Computed values

Crystal  Case  Method  Remark  Result
a-GaZnO (Ga:Zn = 1:5)  O atom (neighbours Ga at 1.85 Å (which has 4 O), Zn at 1.93 Å (4 O), Zn at 1.93 Å (4 O)), defect-free, melt-quenched sample 4, broadened by 1 eV, energy scale aligned to the experimental peak of ZnO  r²SCAN with half a core hole  not checked against measurements; a learned potential made the glass  O K-edge peak absorption cross section (single peak) 1.20 Mb
amorphous In-Ga-Zn oxide (In:Ga:Zn = 1:1:2)  O atom (neighbours Zn at 1.87 Å (which has 4 O), Zn at 1.90 Å (4 O), In at 2.09 Å (5 O)), defect-free, quenched sample 8, 1 eV broadening, energy scale calibrated to ZnO's measured peak  LAK with a full core hole on r²SCAN geometries  not checked against measurements; a learned potential made the glass  absolute height of the 1st of 5 peaks in the oxygen K-edge absorption spectrum 1.00 Mb; oxygen K-edge photoabsorption cross section at peak 2 of 5 0.82 Mb; maximum cross-section of the 3rd of 5 peaks in the O K-edge absorption spectrum 0.77 Mb; oxygen K-edge X-ray absorption cross section at peak 4 of 5 0.41 Mb; oxygen K-edge X-ray absorption cross section at peak 5 of 5 0.36 Mb
amorphous In-Ga-Zn oxide (In:Ga:Zn = 2:3:1)  O atom (neighbours Ga at 1.88 Å (which has 4 O), In at 2.05 Å (5 O), In at 2.36 Å (7 O), In at 2.44 Å (6 O); 2.31 Å from the defect) at an O vacancy (charge +2; the missing O was bonded to 3 In and 1 Ga; nearest metals In at 2.4 Å, In at 2.4 Å, In at 2.5 Å, Ga at 2.6 Å and Ga at 2.6 Å), 1 eV broadening, energy scale calibrated to ZnO's measured peak  LAK with a full core hole on r²SCAN geometries  not checked against measurements; a learned potential made the glass; includes a lasting rearrangement of the glass  absolute height of the 1st of 4 peaks in the oxygen K-edge absorption spectrum 1.17 Mb; oxygen K-edge photoabsorption cross section at peak 2 of 4 0.83 Mb; maximum cross-section of the 3rd of 4 peaks in the O K-edge absorption spectrum 0.66 Mb; oxygen K-edge X-ray absorption cross section at peak 4 of 4 0.39 Mb
amorphous In2O3 (a-In2O3)  O atom (neighbours In at 2.15 Å (which has 6 O), In at 2.20 Å (5 O), In at 2.25 Å (6 O), In at 2.28 Å (6 O)), defect-free, melt-quenched sample 6, broadened by 1 eV, energy scale aligned to the experimental peak of ZnO  r²SCAN with a full core hole  not checked against measurements; a learned potential made the glass  absolute height of the 1st of 4 peaks in the oxygen K-edge absorption spectrum 1.17 Mb; oxygen K-edge photoabsorption cross section at peak 2 of 4 0.60 Mb; maximum cross-section of the 3rd of 4 peaks in the O K-edge absorption spectrum 0.65 Mb; oxygen K-edge X-ray absorption cross section at peak 4 of 4 0.47 Mb
amorphous Ga2O3  O atom (neighbours Ga at 1.81 Å (which has 4 O), Ga at 1.86 Å (5 O), Ga at 2.15 Å (5 O)), defect-free, quenched sample 6, 1 eV broadening, energy scale calibrated to ZnO's measured peak  LAK with a full core hole on r²SCAN geometries  not checked against measurements; a learned potential made the glass  absolute height of the 1st of 4 peaks in the oxygen K-edge absorption spectrum 1.08 Mb; oxygen K-edge photoabsorption cross section at peak 2 of 4 0.89 Mb; maximum cross-section of the 3rd of 4 peaks in the O K-edge absorption spectrum 0.83 Mb; oxygen K-edge X-ray absorption cross section at peak 4 of 4 0.38 Mb
a-InGaO (In:Ga = 1:5)  O atom (neighbours Ga at 1.83 Å (which has 5 O), Ga at 1.92 Å (5 O), In at 2.16 Å (6 O)), defect-free, melt-quenched sample 4, broadened by 1 eV, energy scale aligned to the experimental peak of ZnO  r²SCAN with half a core hole  not checked against measurements; a learned potential made the glass  absolute height of the 1st of 3 peaks in the oxygen K-edge absorption spectrum 1.28 Mb; oxygen K-edge photoabsorption cross section at peak 2 of 3 0.80 Mb; maximum cross-section of the 3rd of 3 peaks in the O K-edge absorption spectrum 0.82 Mb
a-In–Ga–Zn–O with cation ratio In:Ga:Zn = 3:2:1  O atom (neighbours Ga at 1.82 Å (which has 4 O), Zn at 1.95 Å (4 O), Ga at 1.98 Å (5 O)), defect-free, melt-quenched sample 6, broadened by 1 eV, energy scale aligned to the experimental peak of ZnO  r²SCAN with a full core hole  not checked against measurements; a learned potential made the glass  absolute height of the 1st of 3 peaks in the oxygen K-edge absorption spectrum 1.23 Mb; oxygen K-edge photoabsorption cross section at peak 2 of 3 0.70 Mb; maximum cross-section of the 3rd of 3 peaks in the O K-edge absorption spectrum 0.35 Mb
a-In–Ga–Zn–O with cation ratio In:Ga:Zn = 1:1:4  O atom (neighbours Zn at 1.99 Å (which has 4 O), Zn at 2.07 Å (3 O), In at 2.11 Å (5 O), In at 2.22 Å (6 O); 3.22 Å from the defect) at an O vacancy (charge 0; the missing O was bonded to 4 Zn; nearest metals Zn at 1.6 Å, Zn at 1.7 Å, Zn at 1.8 Å, Zn at 1.8 Å and Ga at 3.5 Å), 1 eV broadening applied, energy calibrant: measured ZnO peak  r²SCAN with half a core hole  not checked against measurements; a learned potential made the glass  absolute height of the 1st of 4 peaks in the oxygen K-edge absorption spectrum 0.95 Mb; oxygen K-edge photoabsorption cross section at peak 2 of 4 0.88 Mb; maximum cross-section of the 3rd of 4 peaks in the O K-edge absorption spectrum 0.86 Mb; oxygen K-edge X-ray absorption cross section at peak 4 of 4 0.66 Mb